{"compound": "MoAl₅", "space_group": "P6₃22", "system": "Mn-on-Al substitution (Mn(Al)) (site 1 of 3), sublattice concentration 1/30", "method": "DFT-HSE06", "remark": "doubtful: the cell isn't fully relaxed", "electronic density of states near the Fermi level (within about 0.4 eV) [states/eV per atom]": 0.172, "spin polarization ratio near the Fermi energy [%]": 5.60, "total spin magnetic moment of the cell [Bohr magnetons]": 4.851, "maximum local spin moment [Bohr magnetons]": 4.166}